Zr₃C₂ (R3m); DFT-HSE06; computed band gap 0.00 eV
Al₂GaYN₄ (Cm); vdW-DF-C09; conduction-band effective mass 0.24 mₑ
indium mononitride, -4.5% isotropic strain within the (101̄0) plane; mTASK; computed minimum direct band gap 0.435 eV [experiment: unstrained InN (wurtzite, P63mc): band gap 0.7 eV (298 K, approximate)]
AlLu₂ScO₆ (C2/m); DFT-PBEsol (remark: without LO-TO splitting); highest-frequency Γ mode without LO–TO splitting 724 cm⁻¹
CrGa2Te4 (P-3m1); TM (remark: doubtful: it includes the strain energy of another functional's geometry); formation energy from the elements -0.23 eV atom⁻¹
Al₃InP₂Sb₂ (R3m); optB88-vdW; bulk modulus 57 GPa
Ti₃W₆Al₂Ta (Imm2); DFT-r2SCAN; electronic DOS in a window of about ±0.4 eV centered on the Fermi energy 0.751 states/eV per atom; highest Γ-point phonon frequency of the simulation cell 344.8 cm⁻¹; TaW₂Ti–AlW₂Ti mixing energy (Imm2 endmembers as reference) 16.59 meV atom⁻¹
2H-WS2 (P63/mmc), at 6 GPa; r2SCAN+D3(BJ); relative volume change -8.068 %
IrZrLiSi (F4̄3m); PET-MAD-S 1.6 (machine-learned potential); formation energy from the elements -0.76 eV atom⁻¹
AuAgCs₃I (I4/mmm); AM05; formation energy from the elements -0.64 eV atom⁻¹
TiZrGe₂O₈ (Immm), at 10 gigapascals; DFT-r2SCAN; softest optical mode frequency at q = 0 (negative if unstable) 24.50 cm⁻¹
TiZr₂SSe₅ (Cm), at 1 gigapascals; r2SCAN+D3(BJ); computed band gap 0.22 eV
RbCs₃Te₂ (P4̄m2), at 0.5 gigapascals; DFT-r2SCAN; softest optical mode frequency at q = 0 (negative if unstable) 36.43 cm⁻¹; relative permittivity εr (electronic contribution, averaged over directions) 3.323; static refractive index n(0) averaged over directions 1.823; birefringence Δn (ne − no) 0.001
Hg₃Mg₂Se₃Te₂ (R3m), +1.5% isotropic strain within the (0001) plane; DFT-r2SCAN; average volume per atom 31.3 Å³/atom
Ga₂In₄P₃As₃ (P3m1); DFT-HSE06; computed band gap 0.81 eV
GeSi₇ (P3m1), -1.5% isotropic strain within the (101̄0) plane; DFT-r2SCAN; c-axis lattice parameter 12.53 angstrom; calculated density 2.805 g/cm³; average nearest-neighbour interatomic distance 2.340 angstrom; minimum first-shell distance around Ge 2.355 angstrom; maximum distance from Ge to its first-shell neighbors 2.383 angstrom; perpendicular strain ε⊥ along the (101̄0) normal 0.678 %